First-principles data

1. SiTe2 [I-43m]: r²SCAN+rVV10 calculated band-gap energy 1.73 eV
2. Li4Ba6Sr6Ag2Sc6Hf3O24Te6 [F222]: hybrid DFT (HSE06) calculated band-gap energy 3.02 eV
3. AgSbSe2 [Pnma]: r²SCAN+D4 calculated band-gap energy 1.15 eV; vs observed: AgSbSe2 (Fm-3m): band gap 0.58 eV (298 K)
4. Y2HfN3 [Fddd]: DFT (r2SCAN) calculated band-gap energy 0.00 eV
5. Gd16MnSi7O40 [P1]: hybrid DFT (HSE06) calculated band-gap energy 2.89 eV
6. TaAsO4 [Cc]: hybrid DFT (HSE06) calculated band-gap energy 4.13 eV
7. Zn16Sn8Si8BiP31 [P1]: r²SCANh calculated band-gap energy 1.75 eV
8. Sr2CaGa2S5F2 [I-4m2]: r²SCAN+rVV10 calculated band-gap energy 0.00 eV
9. Li2ScO2F [P-3m1]: hybrid DFT (HSE06) calculated band-gap energy 5.99 eV
10. double perovskite Ba2ZnWO6: r²SCAN+rVV10 calculated band-gap energy 3.40 eV
11. CsRb2VSe3S [Pnma]: r²SCAN+rVV10 calculated band-gap energy 1.67 eV
12. AuAlF8 [P-1]: r²SCAN+rVV10 calculated band-gap energy 1.93 eV